First-principles data

Q: What does optB88-vdW give for Ti2CoRhCu2 (Amm2) (1 + 1 superlattice)?
A: The electronic DOS in a window of about ±0.4 eV centered on the Fermi energy is 0.526 states/eV per atom.

Task: estimate the PBEsol result for tetragonal InTlHf$_{2}$Sc$_{4}$ (P4/mmm, tetragonal) (superlattice period 2 + 2).
Answer: electronic DOS in a window of about ±0.4 eV centered on the Fermi energy 0.998 states/eV per atom

Task: estimate the PBEsol+SOC result for trigonal PtPdTe$_{2}$ (P-3m1, trigonal) (superlattice period 1 + 1).
Answer: electronic DOS in a window of about ±0.4 eV centered on the Fermi energy 0.533 states/eV per atom

Q: What does PBEsol give for orthorhombic IrNiTa$_{2}$P$_{2}$ (Pmn2$_{1}$, orthorhombic) (superlattice period 2 + 2)?
A: The electronic DOS in a window of about ±0.4 eV centered on the Fermi energy is 0.560 states/eV per atom.

Task: estimate the v2-sregTM result for tetragonal Ru$_{4}$CoMnSb$_{2}$ (P4/mmm, tetragonal) (superlattice period 1 + 1).
Answer: electronic DOS in a window of about ±0.4 eV centered on the Fermi energy 0.566 states/eV per atom, spin polarization near the Fermi level 60.17 % and maximum spin magnetic moment on a single atom 3.423 μ_B

Task: estimate the LDA result for orthorhombic RhW (Pmma, orthorhombic).
Answer: electronic DOS in a window of about ±0.4 eV centered on the Fermi energy 0.743 states/eV per atom

Task: estimate the vdW-DF result for orthorhombic Ga$_{4}$In$_{2}$AuCuLa$_{2}$ (Pmm2, orthorhombic) (superlattice period 1 + 1).
Answer: electronic DOS in a window of about ±0.4 eV centered on the Fermi energy 0.332 states/eV per atom

Q: What does PBEsol give for orthorhombic SnV$_{2}$Sb (Pmmm, orthorhombic) (superlattice period 1 + 1)?
A: The electronic DOS in a window of about ±0.4 eV centered on the Fermi energy is 0.733 states/eV per atom.

Task: estimate the HSE06 result for rhombohedral Sn$_{2}$Cr$_{3}$V$_{3}$ (R-3, rhombohedral) (superlattice period 2 + 2).
Answer: electronic DOS in a window of about ±0.4 eV centered on the Fermi energy 0.444 states/eV per atom

Q: What does HSE06 give for SrPtSn2Ge (I4mm)?
A: The electronic DOS in a window of about ±0.4 eV centered on the Fermi energy is 0.244 states/eV per atom.

Q: What does r2SCAN give for Zr6Si2BC (C2/m) (1 + 1 superlattice)?
A: The electronic DOS in a window of about ±0.4 eV centered on the Fermi energy is 0.639 states/eV per atom.

Task: estimate the HSE06 result for monoclinic MgGaZn$_{2}$ (C2/m, monoclinic).
Answer: electronic DOS in a window of about ±0.4 eV centered on the Fermi energy 0.278 states/eV per atom

Task: estimate the WC result for tetragonal CuIr$_{2}$Zr (P4/mmm, tetragonal) (remark: doubtful: the average over energy may be far from the value at the Fermi level itself, and can even change the other way).
Answer: electronic DOS in a window of about ±0.4 eV centered on the Fermi energy 0.728 states/eV per atom

Q: What does PBEsol give for orthorhombic AgCaBa (Cmcm, orthorhombic)?
A: The electronic DOS in a window of about ±0.4 eV centered on the Fermi energy is 0.948 states/eV per atom.

Q: What does TASK give for cubic La$_{3}$LuO (Pm-3m, cubic)?
A: The electronic DOS in a window of about ±0.4 eV centered on the Fermi energy is 0.753 states/eV per atom.

Q: What does r2SCAN give for orthorhombic MnVNbZr (Pmma, orthorhombic) (superlattice period 2 + 2)?
A: The electronic DOS in a window of about ±0.4 eV centered on the Fermi energy is 0.915 states/eV per atom.

Task: estimate the r2SCAN result for monoclinic GaScGeTe (P2$_{1}$/m, monoclinic) (superlattice period 2 + 2).
Answer: electronic DOS in a window of about ±0.4 eV centered on the Fermi energy 0.282 states/eV per atom

Q: What does mTASK give for monoclinic BiPd$_{2}$Rh$_{2}$La$_{2}$SbAs$_{2}$ (P2$_{1}$/m, monoclinic) (superlattice period 2 + 2)?
A: The electronic DOS in a window of about ±0.4 eV centered on the Fermi energy is 0.363 states/eV per atom.

Task: estimate the mBEEF result for CrB-type YGe.
Answer: electronic DOS in a window of about ±0.4 eV centered on the Fermi energy 0.487 states/eV per atom

Task: estimate the PBEsol result for trigonal Rh$_{2}$HfAsP (P-3m1, trigonal) (superlattice period 2 + 2).
Answer: electronic DOS in a window of about ±0.4 eV centered on the Fermi energy 0.506 states/eV per atom

Task: estimate the r2SCAN result for TiNbNi2Cu2 (P-3m1).
Answer: electronic DOS in a window of about ±0.4 eV centered on the Fermi energy 0.865 states/eV per atom

Q: What does GAM give for monoclinic Nb$_{4}$Te$_{4}$SeS (Cm, monoclinic) (superlattice period 1 + 1)?
A: The electronic DOS in a window of about ±0.4 eV centered on the Fermi energy is 0.404 states/eV per atom.

Task: estimate the PBEsol result for tetragonal FeMnB (P4/mbm, tetragonal) (superlattice period 1 + 1).
Answer: electronic DOS in a window of about ±0.4 eV centered on the Fermi energy 1.011 states/eV per atom, spin polarization near the Fermi level 9.52 % and maximum spin magnetic moment on a single atom 1.160 μ_B

Task: estimate the r2SCAN+rVV10 result for CdHgSe2 (R-3m).
Answer: electronic DOS in a window of about ±0.4 eV centered on the Fermi energy 0.381 states/eV per atom

Q: What does rMS-RPBEl give for orthorhombic SnY$_{2}$Ge (Amm2, orthorhombic) (superlattice period 1 + 1)?
A: The electronic DOS in a window of about ±0.4 eV centered on the Fermi energy is 0.515 states/eV per atom.

Task: estimate the LDA result for VWB4 (Pmmm) (1 + 1 superlattice).
Answer: electronic DOS in a window of about ±0.4 eV centered on the Fermi energy 0.473 states/eV per atom

Q: What does LDA give for tetragonal Cu$_{2}$AuNiPt$_{2}$Fe$_{2}$ (P-4m2, tetragonal) (superlattice period 2 + 2)?
A: The electronic DOS in a window of about ±0.4 eV centered on the Fermi energy is 0.702 states/eV per atom, the spin polarization near the Fermi level is -59.43 % and the maximum spin magnetic moment on a single atom is 3.056 μ_B.

Task: estimate the vdW-DF-cx result for YNi4In (F-43m).
Answer: electronic DOS in a window of about ±0.4 eV centered on the Fermi energy 0.800 states/eV per atom

Q: What does HSE03 give for orthorhombic Al$_{3}$RuNi (Cmme, orthorhombic) (superlattice period 2 + 2)?
A: The electronic DOS in a window of about ±0.4 eV centered on the Fermi energy is 0.300 states/eV per atom.

Q: What does HSE06 give for tetragonal Pd$_{4}$La$_{2}$Sb$_{2}$AsP (P-4m2, tetragonal) (superlattice period 1 + 1)?
A: The electronic DOS in a window of about ±0.4 eV centered on the Fermi energy is 0.275 states/eV per atom.

Q: What does r2SCAN give for monoclinic AgCuTh$_{2}$AsPO$_{2}$ (Pm, monoclinic) (superlattice period 2 + 2)?
A: The electronic DOS in a window of about ±0.4 eV centered on the Fermi energy is 0.030 states/eV per atom.

Task: estimate the revTPSS result for Au2In2Bi (P-3m1).
Answer: electronic DOS in a window of about ±0.4 eV centered on the Fermi energy 0.409 states/eV per atom